At the PBE0-D3(BJ) level, gaseous Mg(NHtBu)2 shows a molecular dipole moment of 0.11 D, an E(HOMO) of -5.67 eV, a theoretical E<sub>gap</sub> (HOMO-LUMO) of 5.02 eV, an E<sub>ZPVE</sub> of 719.0 kJ/mol, a standard molar entropy at 298 K of 514 J/(mol K) and a harmonic frequency of the strongest IR band of 1251 cm⁻¹.

According to ωB97M-V without VV10//ωB97X-D3(BJ), gaseous MoH2 (name: molybdenum dihydride) has an electric dipole moment of 3.20 D.